compound & case & theory & remark & result \\
\hline
Mn substituting for Cu at the (211) twin boundary in θ-CuAl2 & 2.71 solute atoms per nm² & PBEsol + Landauer transport & the same calculation in r2SCAN missed its lab check on pure metals' clean boundaries; may include another fault beside the boundary; what a magnetic solute adds depends strongly on the functional; the functionals differ on the solute's moment; may not be converged & specific resistance of the spin-up channel 2.09 fΩ m²; spin-down RA product 2.33 fΩ m² \\
bare α-Al2O3(0001) & C atom (bonded to H and 2 C; C-C 1.40 to 1.41 Å; one of 2 alike) of intact adsorbed ZrCp(NMe2)3, coverage 0.73 per nm² & HSE06 ΔSCF on r2SCAN+rVV10 geometries & its lab check passed, but had no case like this; partly dissociated, with a bond stretched by over 18%; at best metastable, as a reacted form is lower & E$_{B}$(C 1s) (adsorbate-free surface E$_{vac}$ = 0, calibrated to one experimental line) 289.56 eV \\
amorphous multicomponent oxide with In, Ga and Zn cations in a mole ratio of 2:1:1 & In atom (neighbours O at 2.12, 2.16, 2.20 and 2.27 Å; nearest metal Ga at 3.18 Å; 2.02 Å from the defect) with the most spin in its sphere at an O vacancy (charge +1; the missing O was bonded to 2 In and 1 Ga; nearest metals In at 2.0 Å, In at 2.1 Å, Ga at 2.8 Å, Zn at 3.7 Å and Ga at 3.8 Å) & HSE06 on r2SCAN geometries & not checked against measurements; a learned potential made the glass; this method's Ga and In couplings were 30 to 70% too small in two measured radicals; the isotropic part lacks core polarization; this form is never the stable one in HSE06 & isotropic hyperfine constant A$_{iso}$ of ¹¹⁵In 4285 MHz; ¹¹⁵In A-tensor principal value (smallest by absolute value) 4188 MHz; principal value of A(¹¹⁵In) with the second-largest magnitude 4193 MHz; ¹¹⁵In A-tensor principal value (largest by absolute value) 4473 MHz \\
atomic I adsorbed on Si/Ti-terminated C54-TiSi2(131) (axes a < b < c) & - & optB88-vdW//rev-vdW-DF2 & the same calculation in rev-vdW-DF2 missed its lab check & adsorption energy (negative values indicate binding) -3.24 eV; formation energy relative to HI(g) and H$_{2}$(g) -2.16 eV \\
layered hexagonal (held flat) GaN with Ca on 25% of the cation sites and Ta on 12.5% of the cation sites & stress-free, one quasi-random Ga30Ca12Ta6N48 cell & HSE06 on r2SCAN+rVV10 geometries & not checked against measurements & relative energy (wurtzite phase = 0) 232.8 meV per formula unit \\
Ru(0001) with 4.0×10¹⁴ cm⁻² Cl adsorbed on the terrace & etch step *RuCl3 + *Cl → RuCl4(g) (the Ru is an adatom, and takes Cl from the terrace), cell area 1.01 nm² & r2SCAN+rVV10 & not checked against measurements & energy change of the surface reaction up to the adsorbed products, without desorption -0.26 eV; ΔE$_{r}$ to the lowest-energy adsorbed product found -0.34 eV \\
gaseous CuI & 10 Pa in 100 Pa of N2 & unimolecular rate theory on ωB97M-V//PBE0-D3(BJ) & this method missed its lab check on main-group rates; the vapour is mostly oligomers, which may decompose faster; faster routes may be missing & log10 of the upper limit to the total single-step unimolecular decomposition rate via monomers in s⁻¹ at 100 °C -45.9; log10 of the upper limit to the total single-step unimolecular decomposition rate via monomers in s⁻¹ at 200 °C -33.1; log10 of the upper limit to the total single-step unimolecular decomposition rate via monomers in s⁻¹ at 300 °C -24.7; log10 of the upper limit to the total single-step unimolecular decomposition rate via monomers in s⁻¹ at 400 °C -18.9 \\
gas-phase reaction Bi(NEt2)3 → BiH(NEt2)2 + EtN=CHMe & - & ωB97M(2)//PBE0-D3(BJ) & not checked against measurements & one-step enthalpic barrier at 298 K 217.5 kJ mol⁻¹ \\
amorphous multicomponent oxide with In, Ga and Zn cations in a mole ratio of 2:1:3 & Ga atom (bonded to 5 O at 1.84 to 2.07 Å), defect-free, melt-quenched sample 1 & HSE06 on r2SCAN geometries & such values missed their lab check; a learned potential made the glass & ⁷¹Ga quadrupolar coupling constant C_Q -14.5 MHz \\
clean GaAs(110) & reaction AsH3(g) → AsH2* + H* (dissociative adsorption; AsH2 goes to the Ga atom and H to the As atom) at two bonded surface atoms (bare Ga and bare As), 1.35 nm² cell & r2SCAN+rVV10 & - & zero-point correction to E$_{a}$ from the adsorbed state -0.10 eV; ΔZPE of the transition state relative to the separated reactants -0.04 eV; ZPE contribution to the adsorption energy of the precursor state before reaction 0.06 eV; ZPE correction to the reaction energy, separated reactants → product 0.04 eV \\
Si(100) 2×1 with both atoms of every dimer bearing one H & etch step (*Si)2Si(OH)2 + H2O(g) → (*Si)Si(OH)3 + *SiH (H2O breaking the Si-Si back bond; once the site has reacted with 1 H2O), cell area 1.18 nm² & ωB97M-V//r2SCAN+rVV10 & r2SCAN+rVV10 missed its lab check on barriers & activation barrier relative to the adsorbed state 1.41 eV; energy of the TS referenced to the separated reactants 0.94 eV; E$_{a}$,rev 1.93 eV \\
amorphous multicomponent oxide with In, Ga and Zn cations in a mole ratio of 2:2:1 & In atom (with a share of the trapped electrons; neighbours O at 2.14, 2.17 and 2.20 Å; nearest metal Ga at 2.71 Å; 5.78 Å from the defect) at interstitial H (charge -1; as a hydroxyl; nearest metals Zn at 2.5 Å, In at 2.7 Å, Zn at 2.7 Å, In at 3.0 Å and Ga at 3.1 Å) & DFT-r2SCAN & such values missed their lab check, which had only other elements; a learned potential made the glass; metals trap two of the electrons, and in HSE06 such forms are almost never as stable as charge +1 & quadrupole coupling constant C_Q of ¹¹⁵In -330 MHz; EFG asymmetry parameter η 0.30 \\